r2SCAN meta-GGA run on Ni2CuAl (No. 47) finished: density ρ = 7.657 g/cm^3, mean nearest-neighbour distance = 2.460 Å, lattice parameter a = 2.710 Å, lattice parameter b = 3.140 Å, c lattice constant = 5.298 Å, ⟨dNN⟩ (Ni site, 12-fold coordination) = 2.534 Å
DFT (PBEsol) run on ordered Sr0.75Ca0.25Br2 (No. 139) (remark: without LO-TO splitting) finished: highest-frequency Γ mode without LO–TO splitting = 155 1/cm
DFT (PBEsol) run on Ta3Cr (No. 123), +2% biaxial strain in (100), no Poisson relaxation finished: N(E) within ~0.2 eV of EF = 1.278 states/eV per atom, average Fermi velocity = 4.207 10⁵ m/s, strain energy per atom = 17.86 meV/atom, mean in-plane stress (negative in compression) = 8.419 GPa
optB88-vdW run on PtTe (No. 166), biaxial ε∥ = +1.6%, (0001) plane finished: N(E) within ~0.2 eV of EF = 0.536 states/eV per atom, average Fermi velocity = 6.902 10⁵ m/s, strain energy per atom = 5.768 meV/atom, mean in-plane stress (negative in compression) = 2.244 GPa